DFT results

Task: estimate the vdW-DF-cx result for SnSiAs2 in I-42d.
Answer: calculated band gap 0.00 eV

Q: What does HSE06+D3(BJ) give for VSe2 in P-3m1 (spins alternating (0001) planes) (remark: doubtful)?
A: The magnetic moment is 0.00 μB/atom.